First-principles data

According to transition-state theory on r²SCAN+rVV10, (cyclopentadienyl)trimethoxohafnium adsorbed on a full inhibitor layer of aniline (bound by aniline → C6H6N* + ½ H2; 2.7 per nm²), less one molecule per cell, on clean (110) facet of W (supercell area of 1.48 nm²) (remark: not checked against measurements; with estimated vibrations) has an Arrhenius parameter E_a of molecular desorption at 250 °C of 1.26 eV, a log₁₀ of the Arrhenius prefactor for desorption of the intact molecule, in s⁻¹, at 250 °C of 24.4, a lg(k_des/s⁻¹), molecular desorption, T = 150 °C of 9.3 and a lg(k_des/s⁻¹), molecular desorption, T = 250 °C of 12.2.
At the transition-state theory on ωB97M-V//r²SCAN+rVV10 level, tricarbonyl(trimethylenemethane)ruthenium adsorbed on a full inhibitor layer of (dimethylamino)trimethylsilane (bound by SiMe3(NMe2) + H* → SiC3H9* + C2H7N; 3.1 per nm²), less one molecule per cell, on hydroxylated monoclinic HfO2(-111) slab with a terminal OH density of 2.3 nm⁻² and a bridging OH density of 2.3 nm⁻² (10 Pa gas pressure, 1.31 nm² cell) (remark: not checked against measurements; the reference layer relaxed to a lower form; with estimated vibrations) shows a log10 of the equilibrium fractional coverage of the molecular (non-dissociated) precursor state at 250 °C, ignoring its reactions of -8.7.
At the r²SCAN+rVV10 level, the reaction [C6H5N]H* + Hf(NMe2)4 → [C6H5N]Hf(NMe2)3* + HNMe2 (Hf(NMe2)4 = tetrakis(dimethylamido)hafnium) at a full inhibitor layer of aniline (bound by aniline + OH* → C6H6N* + H2O; 3.3 per nm²), less one molecule per cell, on hydroxylated hexagonal La2O3(0001) (10.0 OH/nm²) (supercell area of 1.20 nm²) (remark: not checked against measurements; the slab has a lower form; the surface has many forms, and lower ones may exist) shows a transition-state energy relative to the separated reactants of 0.28 eV, an activation energy E_a referenced to the adsorbed state of 1.20 eV, a reaction energy from the separated reactants to the adsorbed products of -0.11 eV and a reaction energy from the separated reactants to the separated products of -0.11 eV.
At the transition-state theory on optB88-vdW//r²SCAN+rVV10 level, the reaction O-H* + MoO2(acac)2 → O-MoO2(acac)* + Hacac (MoO2(acac)2 = bis(acetylacetonato)dioxomolybdenum) on TiN(111), with a full layer of O in the places of the next N, and H on one O in three (1.62 nm² cell, gas at 10 Pa) (remark: not checked against measurements; a structure isn't fully relaxed; other bonds change too) shows an E_a,des of the gaseous product at 250 °C (Arrhenius) of 1.12 eV and a log10 k_des (k_des in s⁻¹) for the gaseous product at 250 °C of 8.9.
At the optB88-vdW//r²SCAN+rVV10 level, the reaction C10H23Si* + H2 → C10H24Si + H* at a full inhibitor layer of (dimethylamino)dimethyl(octyl)silane (bound by SiMe2(nOct)(NMe2) + H* → SiC10H23* + C2H7N; 0.7 per nm²) on methylated amorphous SiO2 with 2.8 Si-CH3/nm² and 1.4 OH/nm² (model of SiOCH) (supercell area of 1.45 nm²) (remark: r2SCAN+rVV10 missed its lab check on layers' densities and losses; one patch of a glass that a learned potential made; the slab may have a lower form) shows a reaction energy from the separated reactants to the adsorbed products of 0.83 eV, a reaction energy from the separated reactants to the separated products of 2.02 eV and a desorption energy of the gaseous by-product of 1.19 eV.
According to transition-state theory on r²SCAN+rVV10, (1-ethyl-1,4-cyclohexadiene)(ethylbenzene)ruthenium adsorbed on a full inhibitor layer of 3-hexyne (bound by hexyne → C6H9* + ½ H2; 2.7 per nm²) on clean (111) facet of Cu (10 Pa gas pressure, 1.48 nm² cell) (remark: not checked against measurements; with estimated vibrations) has a log10 of the equilibrium fractional coverage of the molecular (non-dissociated) precursor state at 250 °C, ignoring its reactions of -9.1.
At the optB88-vdW//r²SCAN+rVV10 level, the reaction Ru(tmm)(CO)3 → C7H5O3Ru* + H* (by C-H scission; Ru(tmm)(CO)3 = tricarbonyl(trimethylenemethane)ruthenium) at a full inhibitor layer of benzenethiol (bound by PhSH → C6H5S* + ½ H2; 1.9 per nm²) on clean (0001) facet of Ru (supercell area of 1.57 nm²) (remark: not checked against measurements; the inhibitors move aside, over an unknown barrier) shows a reaction energy from the separated reactants to the adsorbed products of -0.20 eV.
According to transition-state theory on ωB97M-V//r²SCAN+rVV10, tricarbonyl(trimethylenemethane)ruthenium adsorbed on a full inhibitor layer of (dimethylamino)trimethylsilane (bound by SiMe3(NMe2) → SiC4H12N* + CH3*; 0.9 per nm²) on bare noncrystalline Al2O3 (supercell area of 1.11 nm²) (remark: not checked against measurements; one patch of a glass that a learned potential made; with estimated vibrations) has an Arrhenius parameter E_a of molecular desorption at 250 °C of 0.85 eV, a lg(k_des/s⁻¹), molecular desorption, T = 150 °C of 7.5, a lg(k_des/s⁻¹), molecular desorption, T = 250 °C of 9.4 and a lg(k_des/s⁻¹), molecular desorption, T = 350 °C of 10.7.
According to transition-state theory on optB88-vdW//r²SCAN+rVV10 (no better than guessing on published processes), the initial uptake of bis(acetylacetonato)dicarbonylruthenium with no inhibitor on bare Pt(111) vs. a-SiO2 (4.1 OH/nm²) (under 10 Pa of precursor) (remark: r2SCAN+rVV10 missed its lab check on sticking probabilities; first steps on ideal surfaces, not a film's selectivity; one patch of a glass that a learned potential made; the slab has a lower form; this approach missed its lab check on selectivity; uptake on Pt(111) may be too high; uptake on SiO2 is rough) has a lg of the substrate-to-substrate uptake rate ratio, Pt(111) divided by SiO2, T = 250 °C of 9.8 and a lg of the substrate-to-substrate uptake rate ratio, Pt(111) divided by SiO2, T = 350 °C of 8.8.
According to transition-state theory on r²SCAN+rVV10, tricarbonyl(trimethylenemethane)ruthenium adsorbed on a full inhibitor layer of 3-hexyne (bound by hexyne + H* → C6H11*; 2.8 per nm²), less one molecule per cell, on wurtzite CoO(0001) with 5.7 bridging OH per nm² (a model of cobalt's native oxide) (1.40 nm² cell, gas at 10 Pa) (remark: not checked against measurements; with estimated vibrations) has a log10 of the equilibrium fractional coverage of the molecular (non-dissociated) precursor state at 250 °C, ignoring its reactions of -7.7.
At the HSE06-D3(BJ)//r²SCAN+rVV10 level, the reaction C5H13O2Si* + H* → C3H8 + C2H6O2Si* at a full inhibitor layer of trimethoxy(propyl)silane (bound by Si(nPr)(OMe)3 + H* → SiC5H13O2* + CH4O; 2.0 per nm²) on a-WO3 with 4.1 OH/nm² (W native oxide model) (supercell area of 1.46 nm²) (remark: r2SCAN+rVV10 missed its lab check on layers' densities and losses; a structure isn't fully relaxed; one patch of a glass that a learned potential made) shows a reaction energy ΔE, products fully separated of 1.77 eV and a desorption energy of the gaseous by-product of 0.16 eV.
According to HSE06-D3(BJ)//r²SCAN+rVV10, tricarbonyl(trimethylenemethane)ruthenium adsorbed on a full inhibitor layer of pyridine (bound by pyridine → C5H4N* + H*; 2.0 per nm²), less one molecule per cell, on model native oxide of Mo: a-MoO3, 4.1 OH nm⁻² (supercell area of 1.46 nm²) (remark: not checked against measurements; one patch of a glass that a learned potential made) has an E_ads of the molecule (negative = bound) of -0.79 eV.
According to r²SCAN+rVV10, the reaction C4H12NOSi* + H2 → C4H13NOSi + H* at a full inhibitor layer of bis(dimethylamino)dimethylsilane (bound by SiMe2(NMe2)2 + H* → SiC4H12N* + C2H7N; 1.9 per nm²) on disordered RuO2 layer on Ru(0001), with 3.8 OH per nm² (a model of ruthenium's native oxide) (1.57 nm² cell) (remark: one patch of a glass that a learned potential made; the reference surface relaxed to a lower form; the surface rearranged as it relaxed) has a H–O separation at the saddle point for the bond that forms of 2.19 angstrom, a transition-state distance of the cleaved H-H bond of 0.76 angstrom, a shorter of the two scissile oxygen–ruthenium bond distances at the transition state of 1.95 angstrom, a longer of the two scissile O–Ru bond lengths in the TS geometry of 3.20 angstrom, a lower limit of the transition-state imaginary frequency of 61 cm⁻¹ and a zero-point correction to the TS energy referenced to the separated reactants of 0.09 eV.
At the transition-state theory on r²SCAN+rVV10 level, the reaction RuCp2 → Ru(C5H5)* + C5H5* (RuCp2 = bis(cyclopentadienyl)ruthenium) on (2×1)-reconstructed Si0.5Ge0.5(100) with each dimer atom capped by one H (10 Pa gas pressure, 1.22 nm² cell) (remark: this method missed its lab check on sticking probabilities; a lower path may exist; one random arrangement of the alloy; other bonds change too; the saddle covers only part of the step; with estimated vibrations) shows a log10 A (s⁻¹), reaction from the adsorbed state, 250 °C of 12.8 and a lg(k/s⁻¹) for the reaction starting from the adsorbed state, 250 °C of -16.3.
According to optB88-vdW//r²SCAN+rVV10, tricarbonyl(trimethylenemethane)ruthenium adsorbed on a full inhibitor layer of aniline (bound by aniline → C6H6N* + ½ H2; 3.9 per nm²), less one molecule per cell, on Mo(110) with a (2×1) array of threefold-coordinated O adatoms at a coverage of 0.5 ML (supercell area of 1.82 nm²) (remark: not checked against measurements) has an E_ads of the molecule (negative = bound) of -0.74 eV.
According to RPBE//r²SCAN+rVV10, H2O adsorbed on a full inhibitor layer of ethanol (bound by EtOH → C2H5O* + ½ H2; 5.4 per nm²) on bare Co(0001) (1.47 nm² cell) (remark: r2SCAN+rVV10 missed its lab check on layers' densities and losses; includes a rearrangement of the surface) has an E_ads of the molecule (negative = bound) of 0.71 eV.